Simulation summary

Crystal, Symmetry, System, Functional, Electron work function [eV]
SnInCu₆(11-20) surface, P-6m2, 10.9 Å film, DFT (r2SCAN), 4.28